Simulation summary

Calculations on SnSiGe2 in P3m1 with LDA yield a lattice constant a of 4.082 Å, a lattice constant c of 6.740 Å, a density of 4.987 g/cm³, a mean distance to the nearest neighbour of 2.454 Å, a shortest distance from Si to its first shell of neighbours of 2.399 Å and a longest distance from Si to its first shell of neighbours of 2.534 Å.

Calculations on PdPtSi$_2$ in Pmc2$_1$ (-0.75% uniaxial strain along [010]) with PBE yield a lattice constant a of 3.566 Å, a lattice constant b of 6.034 Å, a lattice constant c of 5.645 Å, a density of 9.777 g/cm³, a mean distance to the nearest neighbour of 2.446 Å and a shortest distance from Si to its first shell of neighbours of 2.428 Å.

Calculations on ordered WSe$_{0.75}$Te$_{1.25}$ in P3m1 (-0.8% biaxial strain in the (0001) plane) with rev-vdW-DF2 yield a lattice constant a of 3.419 Å, a lattice constant c of 27.53 Å, a density of 9.597 g/cm³, a mean distance to the nearest neighbour of 2.642 Å, a shortest distance from W to its first shell of neighbours of 2.561 Å and a longest distance from W to its first shell of neighbours of 2.728 Å.

In experiments on Co (P63/mmc), a = 2.507, c = 4.069 Å (ε (hexagonal)) and the density is 8.9 g/cm³ (α, hcp, 293 K). Calculations on hcp Co in P63/mmc with PBEsol yield a lattice constant a of 2.457 Å, a lattice constant c of 3.970 Å, a density of 9.433 g/cm³ and a mean distance to the nearest neighbour of 2.440 Å.

Calculations on ordered Sn$_{0.5}$Ge$_{0.5}$O in P4/nmm (+1% uniaxial strain along [110]) with rev-vdW-DF2 yield a lattice constant a of 3.749 Å, a lattice constant c of 9.196 Å, a density of 5.740 g/cm³, a mean distance to the nearest neighbour of 2.170 Å, a shortest distance from Sn to its first shell of neighbours of 2.223 Å and a longest distance from Sn to its first shell of neighbours of 2.223 Å.

Calculations on InScY$_2$N$_4$ in Cm with PBE yield a lattice constant a of 11.15 Å, a lattice constant b of 3.380 Å, a lattice constant c of 5.839 Å, a density of 6.021 g/cm³, a mean distance to the nearest neighbour of 2.321 Å and a β of the conventional cell of 99.24 °.

With LDA, we obtain for VMnO$_4$ in Cmcm (-3% uniaxial strain along [100]) a lattice constant a of 5.320 Å, a lattice constant b of 8.286 Å, a lattice constant c of 5.698 Å, a density of 4.492 g/cm³, a mean distance to the nearest neighbour of 1.737 Å and a shortest distance from Mn to its first shell of neighbours of 1.851 Å.

With PBEsol, we obtain for Na$_2$Mg$_3$P$_2$S in P4/mmm (-0.8% biaxial strain in the (001) plane) a lattice constant a of 3.816 Å, a lattice constant c of 10.17 Å, a density of 2.387 g/cm³, a mean distance to the nearest neighbour of 2.603 Å, a shortest distance from Na to its first shell of neighbours of 2.698 Å and a longest distance from Na to its first shell of neighbours of 3.281 Å.

Calculations on ZnMg$_3$Si$_4$N$_8$ in P1 with PBEsol yield a lattice constant a of 5.006 Å, a lattice constant b of 5.267 Å, a lattice constant c of 6.409 Å, a density of 3.564 g/cm³ and a mean distance to the nearest neighbour of 1.824 Å.

Calculations on Ga$_2$NCl in P-6m2 (at 4 GPa) with rev-vdW-DF2 yield a lattice constant a of 3.212 Å, a lattice constant c of 16.06 Å, a density of 4.372 g/cm³, a mean distance to the nearest neighbour of 2.203 Å, a shortest distance from Cl to its first shell of neighbours of 2.551 Å and a longest distance from Cl to its first shell of neighbours of 2.551 Å.

Calculations on Co$_4$Nb$_3$Ti in P4/mmm (-2% biaxial strain in the (001) plane) with PBE yield a lattice constant a of 5.997 Å, a lattice constant c of 3.122 Å, a density of 8.317 g/cm³, a mean distance to the nearest neighbour of 2.607 Å, a shortest distance from Nb to its first shell of neighbours of 2.634 Å and a longest distance from Nb to its first shell of neighbours of 3.122 Å.

Calculations on Ge$_4$SSe$_2$Te in Pm (+0.5% uniaxial strain along [010]) with rev-vdW-DF2 yield a lattice constant a of 4.429 Å, a lattice constant b of 3.939 Å, a lattice constant c of 11.08 Å, a density of 5.225 g/cm³, a mean distance to the nearest neighbour of 2.559 Å and a shortest distance from Se to its first shell of neighbours of 2.575 Å.

Calculations on Ti$_2$BiLiO$_6$ in Pmm2 (-1.2% uniaxial strain along [100]) with PBE yield a lattice constant a of 3.675 Å, a lattice constant b of 7.619 Å, a lattice constant c of 4.915 Å, a density of 4.919 g/cm³, a mean distance to the nearest neighbour of 1.917 Å and a shortest distance from Li to its first shell of neighbours of 1.975 Å.

With PBE+U, we obtain for SnB$_2$CrO$_6$ in P-1 a lattice constant a of 4.818 Å, a lattice constant b of 4.830 Å and a lattice constant c of 5.881 Å.

Calculations on V6Ni6C in Fd-3m with PBE yield a lattice constant a of 10.64 Å.

Calculations on NdLaO$_3$ in P3m1 with PBE yield a lattice constant a of 3.873 Å, a lattice constant c of 6.155 Å, a density of 6.879 g/cm³ and a mean distance to the nearest neighbour of 2.398 Å.